Task: estimate the ωB97X-D3(BJ) result for the first-order saddle point on the gas-phase ligand-exchange pathway from InF₃ + SiCl(CH₃)₃ to InClF₂ + SiF(CH₃)₃ (singlet PES).
Answer: forming Si–F bond length 2.03 Å and Mayer bond order of the developing silicon–fluorine bond 0.41